Relaxed structures from a DFT study of Rh(C2H4)Cp adsorbed on Rh(100)

They can include metastable forms and reference structures, such as a clean host or a free molecule. Learned potentials proposed many of the starting structures, and made any amorphous part.

A slab (C7H9Rh81), relaxed in rev-vdW-DF2 with the first 48 atoms held:
97
Lattice="10.7803 0 0 0 10.7803 0 0 0 25" pbc="T T F"
Rh 0 0 6
Rh 2.695 0 6
Rh 5.39 0 6
Rh 8.085 0 6
Rh 0 2.695 6
Rh 2.695 2.695 6
Rh 5.39 2.695 6
Rh 8.085 2.695 6
Rh 0 5.39 6
Rh 2.695 5.39 6
Rh 5.39 5.39 6
Rh 8.085 5.39 6
Rh 0 8.085 6
Rh 2.695 8.085 6
Rh 5.39 8.085 6
Rh 8.085 8.085 6
Rh 1.347 1.347 7.906
Rh 4.043 1.347 7.906
Rh 6.738 1.347 7.906
Rh 9.433 1.347 7.906
Rh 1.347 4.043 7.906
Rh 4.043 4.043 7.906
Rh 6.738 4.043 7.906
Rh 9.433 4.043 7.906
Rh 1.347 6.738 7.906
Rh 4.043 6.738 7.906
Rh 6.738 6.738 7.906
Rh 9.433 6.738 7.906
Rh 1.347 9.433 7.906
Rh 4.043 9.433 7.906
Rh 6.738 9.433 7.906
Rh 9.433 9.433 7.906
Rh 0 0 9.811
Rh 2.695 0 9.811
Rh 5.39 0 9.811
Rh 8.085 0 9.811
Rh 0 2.695 9.811
Rh 2.695 2.695 9.811
Rh 5.39 2.695 9.811
Rh 8.085 2.695 9.811
Rh 0 5.39 9.811
Rh 2.695 5.39 9.811
Rh 5.39 5.39 9.811
Rh 8.085 5.39 9.811
Rh 0 8.085 9.811
Rh 2.695 8.085 9.811
Rh 5.39 8.085 9.811
Rh 8.085 8.085 9.811
Rh 6.727 1.366 11.739
Rh 9.431 1.351 11.721
Rh 4.049 4.032 11.749
Rh 6.729 4.034 11.75
Rh 9.431 4.042 11.72
Rh 1.347 6.741 11.735
Rh 4.042 6.74 11.738
Rh 6.736 6.733 11.723
Rh 9.433 6.739 11.716
Rh 1.341 9.442 11.726
Rh 4.05 9.439 11.723
Rh 6.74 9.443 11.717
Rh 9.427 9.432 11.71
Rh 1.357 1.352 11.753
Rh 4.034 1.364 11.77
Rh 1.36 4.029 11.754
Rh 10.74 0 13.539
Rh 8.11 5.403 13.544
Rh 10.765 5.394 13.545
Rh 5.412 8.112 13.528
Rh 8.09 8.086 13.548
Rh 10.758 8.078 13.542
Rh 8.086 10.776 13.545
Rh 8.106 2.697 13.551
Rh 10.761 2.7 13.555
Rh 2.702 5.412 13.577
Rh 5.409 5.449 13.621
Rh 2.686 8.114 13.587
Rh 2.616 10.704 13.63
Rh 5.449 10.747 13.567
Rh 2.651 2.749 13.722
Rh 5.423 2.715 13.724
Rh 4.069 1.113 15.333
C 3.24 5.172 15.599
C 4.684 5.464 15.627
C 2.671 8.662 15.629
C 3.083 3.708 15.662
C 5.413 4.213 15.672
C 2.545 10.132 15.656
C 4.447 3.116 15.782
H 6.434 4.13 16.041
H 1.801 8.125 16.036
H 3.627 8.27 16.006
H 1.573 10.505 16.013
H 2.531 5.818 16.128
H 5.081 6.383 16.069
H 2.253 3.302 16.251
H 3.368 10.557 16.373
H 4.68 2.384 16.654

A slab (C7H9Rh81), relaxed in rev-vdW-DF2 with the first 48 atoms held:
97
Lattice="10.7803 0 0 0 10.7803 0 0 0 25" pbc="T T F"
Rh 0 0 6
Rh 2.695 0 6
Rh 5.39 0 6
Rh 8.085 0 6
Rh 0 2.695 6
Rh 2.695 2.695 6
Rh 5.39 2.695 6
Rh 8.085 2.695 6
Rh 0 5.39 6
Rh 2.695 5.39 6
Rh 5.39 5.39 6
Rh 8.085 5.39 6
Rh 0 8.085 6
Rh 2.695 8.085 6
Rh 5.39 8.085 6
Rh 8.085 8.085 6
Rh 1.347 1.347 7.906
Rh 4.043 1.347 7.906
Rh 6.738 1.347 7.906
Rh 9.433 1.347 7.906
Rh 1.347 4.043 7.906
Rh 4.043 4.043 7.906
Rh 6.738 4.043 7.906
Rh 9.433 4.043 7.906
Rh 1.347 6.738 7.906
Rh 4.043 6.738 7.906
Rh 6.738 6.738 7.906
Rh 9.433 6.738 7.906
Rh 1.347 9.433 7.906
Rh 4.043 9.433 7.906
Rh 6.738 9.433 7.906
Rh 9.433 9.433 7.906
Rh 0 0 9.811
Rh 2.695 0 9.811
Rh 5.39 0 9.811
Rh 8.085 0 9.811
Rh 0 2.695 9.811
Rh 2.695 2.695 9.811
Rh 5.39 2.695 9.811
Rh 8.085 2.695 9.811
Rh 0 5.39 9.811
Rh 2.695 5.39 9.811
Rh 5.39 5.39 9.811
Rh 8.085 5.39 9.811
Rh 0 8.085 9.811
Rh 2.695 8.085 9.811
Rh 5.39 8.085 9.811
Rh 8.085 8.085 9.811
Rh 4.043 1.347 11.726
Rh 6.73 1.346 11.731
Rh 9.423 1.34 11.737
Rh 1.345 1.355 11.723
Rh 4.035 4.045 11.723
Rh 6.739 4.039 11.731
Rh 9.433 4.039 11.745
Rh 1.333 4.057 11.743
Rh 1.351 6.738 11.746
Rh 4.049 6.747 11.737
Rh 6.739 6.736 11.738
Rh 9.449 6.722 11.711
Rh 1.35 9.431 11.732
Rh 4.044 9.441 11.731
Rh 6.734 9.436 11.74
Rh 9.436 9.43 11.739
Rh 0.006 0.013 13.548
Rh 2.681 0.011 13.546
Rh 5.379 2.709 13.545
Rh 5.378 5.384 13.547
Rh 5.359 0.028 13.607
Rh 8.1 0.013 13.601
Rh 0.003 2.675 13.553
Rh 2.692 2.697 13.555
Rh 8.074 2.674 13.553
Rh 2.716 5.386 13.553
Rh 8.084 5.391 13.596
Rh 8.123 8.046 13.606
Rh 0 8.09 13.603
Rh 2.718 8.096 13.553
Rh 5.378 8.071 13.601
Rh 0.019 5.366 13.671
Rh 6.727 9.441 15.329
C 8.461 6.025 15.596
C 8.648 7.503 15.577
C 10.113 7.76 15.604
C 9.794 5.419 15.674
C 0.003 6.463 15.678
H 9.959 4.42 16.08
H 7.611 5.586 16.13
H 1.018 6.345 16.058
H 10.511 8.638 16.123
H 5.813 1.101 16.294
H 8.021 8.093 16.302
H 4.415 10.676 16.297
C 5.485 0.07 16.447
C 6.225 9.995 17.291
H 5.735 9.145 17.779
H 7.128 10.362 17.79

A slab (C7H9Rh81), relaxed in rev-vdW-DF2 with the first 48 atoms held:
97
Lattice="10.7803 0 0 0 10.7803 0 0 0 25" pbc="T T F"
Rh 0 0 6
Rh 2.695 0 6
Rh 5.39 0 6
Rh 8.085 0 6
Rh 0 2.695 6
Rh 2.695 2.695 6
Rh 5.39 2.695 6
Rh 8.085 2.695 6
Rh 0 5.39 6
Rh 2.695 5.39 6
Rh 5.39 5.39 6
Rh 8.085 5.39 6
Rh 0 8.085 6
Rh 2.695 8.085 6
Rh 5.39 8.085 6
Rh 8.085 8.085 6
Rh 1.347 1.347 7.906
Rh 4.043 1.347 7.906
Rh 6.738 1.347 7.906
Rh 9.433 1.347 7.906
Rh 1.347 4.043 7.906
Rh 4.043 4.043 7.906
Rh 6.738 4.043 7.906
Rh 9.433 4.043 7.906
Rh 1.347 6.738 7.906
Rh 4.043 6.738 7.906
Rh 6.738 6.738 7.906
Rh 9.433 6.738 7.906
Rh 1.347 9.433 7.906
Rh 4.043 9.433 7.906
Rh 6.738 9.433 7.906
Rh 9.433 9.433 7.906
Rh 0 0 9.811
Rh 2.695 0 9.811
Rh 5.39 0 9.811
Rh 8.085 0 9.811
Rh 0 2.695 9.811
Rh 2.695 2.695 9.811
Rh 5.39 2.695 9.811
Rh 8.085 2.695 9.811
Rh 0 5.39 9.811
Rh 2.695 5.39 9.811
Rh 5.39 5.39 9.811
Rh 8.085 5.39 9.811
Rh 0 8.085 9.811
Rh 2.695 8.085 9.811
Rh 5.39 8.085 9.811
Rh 8.085 8.085 9.811
Rh 1.352 1.345 11.724
Rh 4.051 1.338 11.75
Rh 6.719 1.337 11.739
Rh 9.423 1.349 11.717
Rh 1.347 4.043 11.716
Rh 4.043 4.04 11.72
Rh 6.734 4.04 11.721
Rh 9.434 4.037 11.71
Rh 1.344 6.737 11.735
Rh 9.424 6.731 11.726
Rh 1.346 9.432 11.738
Rh 4.053 9.439 11.748
Rh 9.426 9.44 11.723
Rh 4.056 6.75 11.754
Rh 6.733 6.747 11.753
Rh 6.721 9.424 11.771
Rh 10.753 0.021 13.528
Rh -0.001 2.699 13.548
Rh 2.682 2.72 13.544
Rh 8.09 2.696 13.545
Rh 8.085 5.349 13.538
Rh 0.007 5.368 13.542
Rh 2.691 5.375 13.545
Rh 2.637 0.019 13.621
Rh 8.118 0.058 13.567
Rh 5.388 2.716 13.551
Rh 5.385 5.37 13.555
Rh 8.161 8.006 13.63
Rh 2.673 8.092 13.576
Rh 10.751 8.075 13.588
Rh 5.371 0.033 13.724
Rh 5.337 8.04 13.722
Rh 6.973 9.459 15.333
C 10.2 8.045 15.629
C 2.913 8.627 15.599
C 2.622 10.072 15.628
C 3.873 0.019 15.673
C 8.729 7.928 15.656
C 4.377 8.469 15.662
C 4.969 9.834 15.783
H 3.956 1.041 16.042
H 8.349 6.959 16.012
H 10.732 7.168 16.03
H 10.6 8.994 16.013
H 2.266 7.919 16.127
H 1.703 10.469 16.068
H 4.782 7.64 16.251
H 8.31 8.755 16.372
H 5.701 10.065 16.656

A slab (C7H9Rh81), relaxed in rev-vdW-DF2 with the first 48 atoms held:
97
Lattice="10.7803 0 0 0 10.7803 0 0 0 25" pbc="T T F"
Rh 0 0 6
Rh 2.695 0 6
Rh 5.39 0 6
Rh 8.085 0 6
Rh 0 2.695 6
Rh 2.695 2.695 6
Rh 5.39 2.695 6
Rh 8.085 2.695 6
Rh 0 5.39 6
Rh 2.695 5.39 6
Rh 5.39 5.39 6
Rh 8.085 5.39 6
Rh 0 8.085 6
Rh 2.695 8.085 6
Rh 5.39 8.085 6
Rh 8.085 8.085 6
Rh 1.347 1.347 7.906
Rh 4.043 1.347 7.906
Rh 6.738 1.347 7.906
Rh 9.433 1.347 7.906
Rh 1.347 4.043 7.906
Rh 4.043 4.043 7.906
Rh 6.738 4.043 7.906
Rh 9.433 4.043 7.906
Rh 1.347 6.738 7.906
Rh 4.043 6.738 7.906
Rh 6.738 6.738 7.906
Rh 9.433 6.738 7.906
Rh 1.347 9.433 7.906
Rh 4.043 9.433 7.906
Rh 6.738 9.433 7.906
Rh 9.433 9.433 7.906
Rh 0 0 9.811
Rh 2.695 0 9.811
Rh 5.39 0 9.811
Rh 8.085 0 9.811
Rh 0 2.695 9.811
Rh 2.695 2.695 9.811
Rh 5.39 2.695 9.811
Rh 8.085 2.695 9.811
Rh 0 5.39 9.811
Rh 2.695 5.39 9.811
Rh 5.39 5.39 9.811
Rh 8.085 5.39 9.811
Rh 0 8.085 9.811
Rh 2.695 8.085 9.811
Rh 5.39 8.085 9.811
Rh 8.085 8.085 9.811
Rh 1.362 1.342 11.746
Rh 4.031 1.342 11.745
Rh 6.729 1.354 11.715
Rh 9.429 1.355 11.723
Rh 1.347 4.043 11.728
Rh 4.037 4.043 11.727
Rh 6.74 4.043 11.713
Rh 9.432 4.043 11.721
Rh 1.362 6.743 11.746
Rh 4.032 6.743 11.744
Rh 6.729 6.731 11.715
Rh 9.429 6.73 11.723
Rh 1.369 9.433 11.745
Rh 6.718 9.433 11.733
Rh 9.422 9.433 11.719
Rh 4.024 9.433 11.799
Rh 8.068 0.012 13.527
Rh 5.396 2.713 13.546
Rh 8.085 2.698 13.549
Rh 10.771 2.708 13.546
Rh 5.396 5.372 13.547
Rh 8.085 5.388 13.549
Rh 10.771 5.377 13.546
Rh 8.068 8.073 13.527
Rh 5.417 0.091 13.577
Rh 2.694 2.71 13.56
Rh 2.694 5.375 13.56
Rh 5.417 7.994 13.577
Rh 10.761 8.097 13.558
Rh 10.761 10.768 13.559
Rh 2.635 0.048 13.782
Rh 2.635 8.036 13.782
Rh 4.265 9.433 15.303
C 0.235 8.688 15.553
C 0.234 10.172 15.553
C 1.626 8.247 15.77
C 1.625 10.614 15.77
H 10.189 8.143 16.031
H 10.188 10.716 16.032
H 6.717 8.508 16.144
H 6.72 10.354 16.139
H 1.798 0.811 16.232
H 1.8 7.271 16.231
C 2.395 9.431 16.232
C 6.173 9.432 16.359
H 2.684 9.431 17.296
C 5.106 9.437 17.273
H 4.81 8.515 17.782
H 4.813 10.364 17.775

A slab (C7H9Rh81), relaxed in rev-vdW-DF2 with the first 48 atoms held:
97
Lattice="10.7803 0 0 0 10.7803 0 0 0 25" pbc="T T F"
Rh 0 0 6
Rh 2.695 0 6
Rh 5.39 0 6
Rh 8.085 0 6
Rh 0 2.695 6
Rh 2.695 2.695 6
Rh 5.39 2.695 6
Rh 8.085 2.695 6
Rh 0 5.39 6
Rh 2.695 5.39 6
Rh 5.39 5.39 6
Rh 8.085 5.39 6
Rh 0 8.085 6
Rh 2.695 8.085 6
Rh 5.39 8.085 6
Rh 8.085 8.085 6
Rh 1.347 1.347 7.906
Rh 4.043 1.347 7.906
Rh 6.738 1.347 7.906
Rh 9.433 1.347 7.906
Rh 1.347 4.043 7.906
Rh 4.043 4.043 7.906
Rh 6.738 4.043 7.906
Rh 9.433 4.043 7.906
Rh 1.347 6.738 7.906
Rh 4.043 6.738 7.906
Rh 6.738 6.738 7.906
Rh 9.433 6.738 7.906
Rh 1.347 9.433 7.906
Rh 4.043 9.433 7.906
Rh 6.738 9.433 7.906
Rh 9.433 9.433 7.906
Rh 0 0 9.811
Rh 2.695 0 9.811
Rh 5.39 0 9.811
Rh 8.085 0 9.811
Rh 0 2.695 9.811
Rh 2.695 2.695 9.811
Rh 5.39 2.695 9.811
Rh 8.085 2.695 9.811
Rh 0 5.39 9.811
Rh 2.695 5.39 9.811
Rh 5.39 5.39 9.811
Rh 8.085 5.39 9.811
Rh 0 8.085 9.811
Rh 2.695 8.085 9.811
Rh 5.39 8.085 9.811
Rh 8.085 8.085 9.811
Rh 4.04 1.348 11.729
Rh 6.727 1.331 11.729
Rh 9.435 1.338 11.716
Rh 1.346 1.351 11.709
Rh 1.355 4.046 11.724
Rh 9.436 4.046 11.732
Rh 6.742 4.064 11.749
Rh 1.346 6.733 11.721
Rh 9.421 6.717 11.742
Rh 1.339 9.433 11.708
Rh 4.029 9.429 11.72
Rh 6.733 9.417 11.733
Rh 9.43 9.415 11.72
Rh 4.059 4.069 11.763
Rh 4.058 6.738 11.758
Rh 6.734 6.722 11.784
Rh 2.655 0.016 13.533
Rh 0.016 2.681 13.541
Rh 2.682 2.691 13.547
Rh 0 8.087 13.546
Rh 2.651 8.092 13.537
Rh 8.109 10.756 13.529
Rh 10.778 10.779 13.543
Rh 5.389 0.028 13.58
Rh 5.407 2.691 13.571
Rh 8.084 2.66 13.556
Rh 0.024 5.381 13.551
Rh 2.681 5.393 13.562
Rh 8.137 8.094 13.57
Rh 8.163 5.318 13.748
Rh 5.279 8.169 13.667
Rh 5.37 5.374 13.756
Rh 6.761 7.023 15.34
H 5.213 10.475 15.415
C 5.122 9.319 15.469
C 7.51 2.902 15.561
C 6.028 2.953 15.569
C 8.004 4.277 15.737
C 5.63 4.358 15.751
H 4.094 9.119 15.804
H 8.031 2.064 16.041
H 5.46 2.16 16.072
C 6.852 5.123 16.068
H 8.983 4.456 16.186
H 4.681 4.592 16.239
C 6.174 8.755 16.331
H 7.084 9.364 16.437
H 6.897 5.738 17.015
H 5.819 8.353 17.294

A slab (C7H9Rh81), relaxed in rev-vdW-DF2 with the first 48 atoms held:
97
Lattice="10.7803 0 0 0 10.7803 0 0 0 25" pbc="T T F"
Rh 0 0 6
Rh 2.695 0 6
Rh 5.39 0 6
Rh 8.085 0 6
Rh 0 2.695 6
Rh 2.695 2.695 6
Rh 5.39 2.695 6
Rh 8.085 2.695 6
Rh 0 5.39 6
Rh 2.695 5.39 6
Rh 5.39 5.39 6
Rh 8.085 5.39 6
Rh 0 8.085 6
Rh 2.695 8.085 6
Rh 5.39 8.085 6
Rh 8.085 8.085 6
Rh 1.347 1.347 7.906
Rh 4.043 1.347 7.906
Rh 6.738 1.347 7.906
Rh 9.433 1.347 7.906
Rh 1.347 4.043 7.906
Rh 4.043 4.043 7.906
Rh 6.738 4.043 7.906
Rh 9.433 4.043 7.906
Rh 1.347 6.738 7.906
Rh 4.043 6.738 7.906
Rh 6.738 6.738 7.906
Rh 9.433 6.738 7.906
Rh 1.347 9.433 7.906
Rh 4.043 9.433 7.906
Rh 6.738 9.433 7.906
Rh 9.433 9.433 7.906
Rh 0 0 9.811
Rh 2.695 0 9.811
Rh 5.39 0 9.811
Rh 8.085 0 9.811
Rh 0 2.695 9.811
Rh 2.695 2.695 9.811
Rh 5.39 2.695 9.811
Rh 8.085 2.695 9.811
Rh 0 5.39 9.811
Rh 2.695 5.39 9.811
Rh 5.39 5.39 9.811
Rh 8.085 5.39 9.811
Rh 0 8.085 9.811
Rh 2.695 8.085 9.811
Rh 5.39 8.085 9.811
Rh 8.085 8.085 9.811
Rh 6.731 1.349 11.717
Rh 9.437 1.347 11.727
Rh 1.349 1.352 11.743
Rh 4.028 1.358 11.743
Rh 1.358 4.034 11.717
Rh 4.038 4.045 11.744
Rh 6.741 4.045 11.725
Rh 9.441 4.039 11.724
Rh 1.353 6.736 11.737
Rh 4.049 6.743 11.745
Rh 6.735 6.737 11.734
Rh 9.425 6.748 11.733
Rh 1.343 9.428 11.736
Rh 4.045 9.433 11.74
Rh 6.739 9.431 11.736
Rh 9.429 9.433 11.732
Rh 8.082 0.035 13.538
Rh 5.407 2.69 13.549
Rh 8.072 2.697 13.539
Rh 5.409 5.379 13.547
Rh 5.382 0.017 13.553
Rh 10.77 2.698 13.605
Rh 0.035 5.364 13.616
Rh 2.691 5.402 13.61
Rh 8.073 5.35 13.568
Rh 0.011 8.103 13.584
Rh 2.689 8.098 13.556
Rh 5.414 8.08 13.635
Rh 2.694 10.762 13.554
Rh 10.776 10.763 13.551
Rh 2.713 2.677 13.671
Rh 8.047 8.146 13.653
Rh 9.391 6.689 15.282
C 0.314 3.379 15.605
C 0.52 4.855 15.596
C 1.993 5.089 15.611
C 6.155 7.956 15.645
C 1.635 2.752 15.668
C 2.643 3.78 15.671
C 7.62 8.149 15.715
H 5.802 6.968 15.974
H 1.787 1.749 16.067
H 10.235 2.947 16.128
H 3.651 3.644 16.064
H 2.407 5.956 16.134
H 5.571 8.782 16.082
H 7.937 9.148 16.05
H 10.69 5.445 16.345
H 8.104 7.379 16.447
